DFT results

bare Co(0001), surface Co atom (bonded to 9 Co, and to Cl and W of the adsorbate; 0.2 Å above the adsorbate-free surface's top heavy atom; one of 3 alike) beside intact adsorbed WCl5, coverage 1.19 per nm² by r2SCAN ΔSCF on r2SCAN+rVV10 geometries (remark: its lab check passed, but had no case like this; about the mean of a spin-split line) → XPS chemical shift of Co 2p3/2 from the substrate component -0.14 eV, initial-state component of the Co 2p3/2 binding energy shift with respect to the substrate line -0.13 eV, final-state contribution to the Co 2p3/2 core-level shift relative to the substrate peak -0.01 eV